Computed values

bare NiSi(010) surface, indexed in Pnma with b as the shortest axis, reaction Ru(tmm)(CO)3 → Ru(tmm)(CO)2* + CO* (Ru(tmm)(CO)3 = tricarbonyl(trimethylenemethane)ruthenium) at a full inhibitor layer of butanethiol (bound by BuSH → C4H9S* + H*; 4.4 per nm²), 1.13 nm² of surface per supercell; r2SCAN+rVV10 (remark: the slab has a lower form); reacting Ru-C distance at the transition state: 3.16 Å; reacting C-Ni distance at the transition state: 4.98 Å
clean TiN (100) facet, reaction Ru(tmm)(CO)3 → Ru(tmm)(CO)2* + CO* (Ru(tmm)(CO)3 = tricarbonyl(trimethylenemethane)ruthenium) at a full inhibitor layer of diethyl sulfide (bound by Et2S → C2H5S* + C2H5*; 2.2 per nm²), 1.78 nm² of surface per supercell; r2SCAN+rVV10 (remark: an unconfirmed saddle; other bonds change too); reacting Ru-C distance at the transition state: 2.36 Å; reacting C-Ti distance at the transition state: 2.71 Å
bare Ru(0001) slab, reaction Ru(tmm)(CO)3 → Ru(tmm)(CO)2* + CO* (Ru(tmm)(CO)3 = tricarbonyl(trimethylenemethane)ruthenium) at a full inhibitor layer of (dimethylamino)dimethyl(octyl)silane (bound by SiMe2(nOct)(NMe2) → SiC12H28N* + ½ H2; 1.9 per nm²), 1.57 nm² of surface per supercell; r2SCAN+rVV10; reacting Ru-C distance at the transition state (shorter of two): 2.70 Å; reacting Ru-C distance at the transition state (longer of two): 2.74 Å